First-principles data

PBEsol run on Mg-Ti co-doped wurtzite AlN with 16.7% Mg and 16.7% Ti on the cation sites, biaxially strained (-2%) (0001) film, single Al32Mg8Ti8N48 SQS, coherent polarization reversal through the layered hexagonal phase (remark: not checked against measurements) finished: switching barrier Eb = 372.3 meV per formula unit, energy difference between the reversed and initial states at fixed dopant positions = -1.0 meV per formula unit, Psp (half the switching charge along c) = 134.2 μC/cm²
r2SCAN with semicore states run on amorphous multicomponent oxide with In, Ga and Zn cations in a mole ratio of 2:1:3, In atom (bonded to 6 O at 2.14 to 2.28 Å), non-defective cell, melt-quench realization 6 (remark: such values missed their lab check, which had only other elements; a learned potential made the glass) finished: ¹¹⁵In quadrupole coupling C_Q (eQV_zz/h) = -125 MHz
rev-vdW-DF2 run on β-Si3N4(10-10) functionalized with NH2 at 4.5/nm² and NH at 4.5/nm², band of the Si-N stretch of NH2 bonded to Si (mixed with the motion of the slab's own bonds; one mode per cell) at the reacting site after the step N-H* + SiMe3(NMe2) → N-SiMe3* + HNMe2, simulation cell of 1.3 nm² (remark: such values missed their lab check in r2SCAN+rVV10; the product may have lower forms) finished: harmonic normal-mode frequency = 811 cm-1
HSE06 on r2SCAN geometries run on amorphous multicomponent oxide with In, Ga and Zn cations in a mole ratio of 1:2:1, O atom (bonded to 3 Ga; 3.61 Å from the defect) at an O vacancy holding one H (charge +1; as H on metal; the missing O was bonded to 1 In and 2 Zn; nearest metals Zn at 1.9 Å, In at 1.9 Å, Zn at 1.9 Å, Ga at 3.5 Å and Ga at 3.7 Å) (remark: such values missed their lab check; a learned potential made the glass; includes a lasting rearrangement of the glass) finished: C_Q (e²qQ/h) of ¹⁷O = 4.29 MHz
DD-r2SCAN + one-dimensional multiphonon theory with HSE06 coupling run on indium gallium zinc oxide [P2/m], pair made of Al replacing Zn and a Ga vacancy defect, cation-ordered structure, total magnetic moment 1 μB for q = +1 and 0 μB for q = 0 (remark: one charge is never the lowest (negative U); from an extrapolated curve; other routes probably dominate; such values missed their lab check badly, and real capture can be far faster) finished: direct MPE hole capture cross section at 300 K (initial charge 0) = 1.9e-17 cm²
ωB97M-V//r2SCAN+rVV10 run on SnF4 bulk phase [I4/mmm], etch reaction SnF4(s) + 2 H2(g) → SnH2F2(g) + 2 HF(g) (remark: only r2SCAN+rVV10 has a lab check's verdict) finished: ΔE_rxn per atom removed (overall reaction) = 2.26 eV
r2SCAN+rVV10 run on Si(111):Br (1 Br per top Si), etch step (*Si)3SiBr + H2O(g) → (*Si)3Si(OH) + HBr(g) (H2O replacing Br), in-plane cell area of 1.15 nm² finished: Si-O distance at the transition state (a bond that the reaction forms) = 1.82 Å, Br-H distance at the transition state (a bond that the reaction forms) = 1.89 Å, oxygen–hydrogen separation in the transition state for the bond that breaks = 1.03 angstrom, silicon–bromine separation in the transition state for the bond that breaks = 2.84 angstrom
r2SCAN on HSE06 geometries run on α-aluminium oxide, pair made of Zn replacing Al and an interstitial H atom, charge +1, spin 1/2, about C1 symmetry, nucleus: Zn with 4 O at 1.83 to 2.23 Å and 1 H at 2.03 Å, part of the defect, 2.59 Å from the atom with the most spin (remark: the isotropic part lacks core polarization) finished: a_iso(⁶⁷Zn) = -9.85 MHz, ⁶⁷Zn dipolar hyperfine coupling T (A∥ = a_iso + 2T) = 2.14 MHz
optB88-vdW//rev-vdW-DF2 run on Rh(acac)(CO)2* → Rh(acac)(CO)* + CO* on Rh(111) with 5.1 C2H5 nm⁻² preadsorbed, 1.57 nm² cell, acac: acetylacetonate (remark: the same calculation in rev-vdW-DF2 missed its lab check on clean surfaces' barriers) finished: activation energy (Ea) relative to the adsorbed reactant state = 0.27 eV, apparent activation energy relative to the gas-phase reactant = -1.39 eV, difference in gas-referenced transition-state energy between the covered and clean surfaces (covered − clean) = 1.64 eV
PBE0-D3(BJ)//ωB97X-D3(BJ) run on product complex of the gas-phase abstraction Cu(P(CH3)3)Cp + O → Cu(P(CH2)(CH3)2)Cp + OH, spin triplet (remark: not checked against measurements) finished: ΔH(298 K) relative to separated reactants = -177.5 kJ mol⁻¹
r2SCAN with semicore states run on amorphous multicomponent oxide with In, Ga and Zn cations in a mole ratio of 1:3:6, O atom (bonded to 1 Ga and 3 Zn at 1.87 to 2.05 Å), non-defective cell, melt-quench realization 8 (remark: such values missed their lab check; a learned potential made the glass) finished: C_Q (e²qQ/h) of ¹⁷O = 2.41 MHz
TASK run on vacant In site near the interface of HfO2 with In-terminated InAs(001), site bound to 2 As and 2 O in InAs, 1.0 Å from interface 2, where its lower cation-terminated (001) face meets HfO2 (remark: one site in one model; the defect moves or rebonds away from this site; the same calculation in HSE06 missed its lab check) finished: U_eff (q = +2) = -0.45 eV, U_eff (q = +1) = 0.87 eV, U_eff (q = 0) = -0.07 eV
LAK ΔSCF on r2SCAN geometries run on amorphous In-Ga-O with In:Ga = 2:1, O atom (neighbours Ga at 2.11 Å (which has 6 O), In at 2.12 Å (5 O), In at 2.18 Å (5 O), In at 2.31 Å (4 O); 3.44 Å from the defect) at an O vacancy holding one H (charge -1; as H on metal; the missing O was bonded to 2 In and 1 Ga; nearest metals In at 1.6 Å, Ga at 1.8 Å, In at 2.2 Å, In at 3.5 Å and In at 3.5 Å) (remark: not checked against measurements; a learned potential made the glass; it may ionize in a larger cell; metals trap two of the electrons, and in HSE06 such forms are almost never as stable as charge +1; without the cell's charged background, about 0.2 eV higher per unit of positive charge) finished: O 1s BE shift vs. mean O BE of the defect-free film = -0.27 eV
r2SCAN on HSE06 geometries run on zinc-blende gallium(III) arsenide, pair made of N replacing As and Si replacing Ga, charge 0, spin 1/2, about Cs symmetry, nucleus: Ga with 4 As at 2.44 to 2.51 Å, 4.3 Å from the atom with the most spin, mean of 2 alike (remark: this charge is never the stable one; probably depends on the cell's size; rough, as it's sensitive to the k-mesh; the isotropic part lacks core polarization; in a test radical the isotropic part was over 25% off the all-electron value) finished: ⁶⁹Ga isotropic hyperfine coupling = 219 MHz, Ga-69 dipolar hyperfine constant A_dip (A∥ = A_iso + 2A_dip) = 4.73 MHz
HSE06 run on wurtzite gallium(III) nitride, pair made of Cd replacing Ga and Zn replacing Ga, charge 0, spin 1, about C1 symmetry, nucleus: Ga with 4 N at 1.90 to 1.95 Å, 3.36 Å from the atom with the most spin finished: ⁶⁹Ga nuclear quadrupole coupling eQV_zz/h = 17.3 MHz, asymmetry of the EFG tensor = 0.86, spin density integrated over the atom's Voronoi cell = -0.006 electrons, spin-up minus spin-down s occupation in the atom's PAW sphere = -0.005 electrons, p-orbital spin population in the atom's PAW sphere = -0.007 electrons, d-projected spin magnetization within the atom's PAW sphere = 0.008 electrons
r2SCAN+rVV10 run on α-cristobalite SiO2(101) surface with 4.9 single silanol groups/nm², reaction O-BBr2* + H2O → O-BBr(OH)* + HBr (co-reactant's ligand exchange; following O-H* + BBr3 → O-BBr2* + HBr; the grafted B is bonded to one O of the surface), simulation cell of area 1.63 nm² (remark: charges from the smooth valence density) finished: Bader atomic charge on the reacting B centre at the saddle point = 2.13 e, Bader atomic charge on the reacting Br centre at the saddle point = -0.60 e
r2SCAN on HSE06 geometries run on monoclinic hafnium dioxide, pair made of Sc replacing Hf and an interstitial Li atom, charge +1, spin 1/2, about C1 symmetry, nucleus: O with 3 Hf at 2.04 to 2.16 Å, 2.73 Å from the atom with the most spin (remark: the sign means little, as η is near 1) finished: quadrupolar coupling constant χ of oxygen-17 = 1.15 MHz
r2SCAN+rVV10 run on hydroxylated monoclinic ZrO2(001), with 7.5 bridging OH per nm², band of the antisymmetric deformation of CH3 bonded to Si (6 modes per cell) at the reacting site after the step O-H* + SiMe3(NMe2) → O-SiMe3* + HNMe2, 1.1 nm² cell (remark: such values missed their lab check in r2SCAN+rVV10; the product may have lower forms) finished: harmonic vibrational frequency (intensity-weighted average) = 1454 cm-1, harmonic wavenumber with deuterium substituted for hydrogen = 1049 cm-1
r²SCAN run on excess Co atom in non-crystalline ZnSnO3, in charge state +2, mean value across supercells (remark: a learned potential made the glass) finished: Bader charge of Co at the transition state of migration = 1.25 e, total magnetization at the diffusion saddle point = 3 Bohr magnetons, nearest-neighbor distance of Co at the transition state of migration = 1.90 angstrom, strain energy of the glass at the transition state of migration = 3.34 eV
HISS run on c-indium sesquioxide, pair made of an In vacancy defect and an O vacancy defect, 6-coordinate In site, mean In–O bond length 2.19 Å, spin-only moments 2 μB (charge +3) and 1 μB (charge +2) (remark: the same atoms are lower as another defect; such values missed their lab check) finished: Eem^vert (e⁻ capture, initial q = +3) = 1.43 eV
harmonic transition-state theory on r2SCAN+rVV10//rev-vdW-DF2 run on Al(CH3CH(CH2)CH3)F(ads) → Al(CH3CH(CH2)CH3)(ads) + F(ads) on D0₂₃ ZrAl3(110) (Al-terminated) (remark: the same calculation in rev-vdW-DF2 missed its lab check on barriers) finished: log10(k1/s⁻¹), forward step, T = 200 °C = 8.3, log10(k1/s⁻¹), forward step, T = 300 °C = 9.1, log10(k1/s⁻¹), forward step, T = 400 °C = 9.7, log10 of the backward rate constant in site⁻¹ s⁻¹ at 300 °C and unit coverages = 10.8
RPBE ΔSCF on r2SCAN+rVV10 geometries run on Ir(111), with a quarter layer of O in fcc hollows (2×2), surface O atom (bonded to Ir, and to Mo of the adsorbate; 0.8 Å above the adsorbate-free surface's top heavy atom) beside intact adsorbed MoCl5, coverage 0.98 per nm² (remark: its lab check passed, but had no case like this; may be in another magnetic state; at best metastable, as a reacted form is lower; a bond of the surface opens) finished: O 1s binding energy (referenced to the Fermi level, calibrated to one measured line) = 530.28 eV
r2SCAN ΔSCF on HSE06 geometries run on orthorhombic Hf0.5Zr0.5O2(100) on amorphous SiO2, Zr atom (bonded to 6 O at 2.02 to 2.32 Å; 2.2 Å from the defect's centre; 6.3 Å into the orthorhombic Hf0.5Zr0.5O2 from the interface) at an O vacancy (charge 0; 4.5 Å into the orthorhombic Hf0.5Zr0.5O2 from the interface) in a stack (remark: atoms' shifts narrowly missed their lab check; one small model of the interface; the alloy is an ordered stand-in) finished: ΔEB(Zr 3d) relative to the same atom in the defect-free system = -0.91 eV
optB88-vdW//rev-vdW-DF2 run on cleavage of NH2* into NH* and H* on CsCl-structured RuSi(110) with Ru/Si termination and 14.4 preadsorbed Si per nm², A = 0.97 nm² (remark: the same calculation in rev-vdW-DF2 missed its lab check on clean surfaces' barriers) finished: difference in gas-referenced transition-state energy between the covered and clean surfaces (covered − clean) = -0.76 eV
RPBE//r2SCAN+rVV10 run on clean Si(001)-2x1 with its in-plane lattice constant changed by −1.5%, neutral Al atom on Si's site, surface supercell of 2.29 nm² (remark: r2SCAN+rVV10 missed its lab check; includes a rearrangement of the surface; may include the trapping of the dopant's carrier) finished: ΔE(9→2), negative when favorable = -0.52 eV, ΔE(9→3) under a dimer row, negative when favorable = -0.62 eV, E_seg(9→4), site below a dimer row, negative = favourable = -0.16 eV
RPBE on rescaled r2SCAN geometries run on Ru [P63/mmc], Si-Cl pair (Si on Ru's site and Cl off-centre on a vacant Ru site), 96-site supercell, 3.70 Å apart, on lattice sites 4.27 Å apart, sharing 3 host neighbours, Cl beside 3 Ru (remark: the same calculation in r2SCAN missed its lab check on indium's pairs in Cu and Ag; may include binding to the vacancy beside Cl; the interaction reaches far, so further shells and periodic images may matter) finished: binding energy (positive for attraction) = -0.120 eV
PBEsol ΔSCF on r2SCAN geometries run on wurtzite AlN [P63mc], Ga on Al's site next to Ti on Al's site, charge +1, atom: N with 2 Al at 1.91 Å, 1 Ti at 1.92 Å and 1 Ga at 1.99 Å, 1.9 Å from the defect (remark: such values missed their lab check) finished: N 1s core-level shift relative to the perfect crystal = 0.84 eV
LDA + Kubo-Greenwood on PBEsol geometries run on copper dialuminide [I4/mcm], randomly placed S atoms on Al sites, 2.9 defects per 100 lattice sites, i.e. 4% of the Al sublattice, static lattice, directionally averaged (remark: many defects may have changed form on relaxing) finished: residual electrical resistivity = 23.3 μΩ cm, ratio of residual resistivity ρ0 to defect content = 8.2 μΩ cm per % of sites
LC-ωPBE-D3(BJ)/SMD//B3LYP-D4 run on HF2⁻-mediated Si-Si bond rupture of SiF3-SiH2PH2 in aqueous solution, a cluster model of n-type (P-doped) Si, associative pathway, 3 additional explicit waters, etchant concentration 1 mol/L (remark: this method missed its lab check; the change with temperature is unreliable) finished: log10 k (Eyring, per bond, k in s⁻¹, 80 °C, 1 M etchant) = 1.6
r2SCAN ΔSCF on r2SCAN+rVV10 geometries run on bare W(110), O atom (bonded to H and C, and to W of the surface) of intact adsorbed CF3COOH, coverage 0.88 per nm² (remark: not checked against measurements) finished: O 1s CLS with the bare substrate's work function added, vs. gaseous CF3COOH (O site bonded to H and C) = -2.93 eV, initial-state part of the O 1s shift (relative to O bonded to H and C in gaseous CF3COOH, after adding the adsorbate-free surface's work function) = 0.41 eV, final-state (screening) part of the O 1s shift (relative to O bonded to H and C in gaseous CF3COOH, after adding the adsorbate-free surface's work function) = -3.34 eV
PBE0-D3(BJ) on r2SCAN+rVV10 geometries run on Si40C44H60 model of a-SiC:H at 42 at% H, reaction Si-H + HBr → Si-Br + H2 of one molecule with one Si-H bond, attacked Si[1H, 1C, 2Si] on a typical 1.48 Å bond, leaving H[1Si] (remark: the glass is a bond-switching model; the molecule is no longer intact at the start) finished: theoretical reactant-state energy gap of the cell at the Gamma point (molecule alongside) = 4.16 eV
PBE0-D3(BJ)/SMD//B3LYP-D4 run on aqueous H2O2/F⁻ oxidation of the Ge-Si bond in a GeH(SiH3)2-SiH3 cluster representing SiGe, 3 further explicit waters, etchant at 1 mol/L, its parts already together, a second alternative to the lowest path found, multistep oxidation (remark: this method missed its lab check; ωB97M-V's barriers for Ge and SiGe are far above those from measured etch rates) finished: largest free energy barrier at 25 °C measured from the reactants or any preceding minimum = 88.5 kJ mol⁻¹